{"compound": "silicon–bromine bond cleavage by HF in aqueous media on a halogen-etched silicon surface modeled as a Si(SiH₃)₃–Br cluster", "system": "3 further explicit waters, etchant at 1 mol/L, associative path", "method": "r2SCAN-D4/SMD//B3LYP-D4", "remark": "this method missed its lab check", "effective activation Gibbs energy at 25 °C (maximum rise above the lowest preceding minimum, reactants included) [kJ mol⁻¹]": 32.0, "per-bond log10 TST rate (rate in s⁻¹) for 1 M etchant at T = 25 °C": 7.2}
{"compound": "Si-Ge bond breaking by NH₂O⁻(aq) in SiGe modeled as a SiH₃-GeH₃ cluster", "system": "3 further explicit waters, etchant at 1 mol/L, associative path", "method": "ωB97M-V/C-PCM//B3LYP-D4", "remark": "this method missed its lab check; ωB97M-V's barriers for Ge and SiGe are far above those from measured etch rates", "effective activation Gibbs energy at 25 °C (maximum rise above the lowest preceding minimum, reactants included) [kJ mol⁻¹]": 43.4, "per-bond log10 TST rate (rate in s⁻¹) for 1 M etchant at T = 25 °C": 5.2}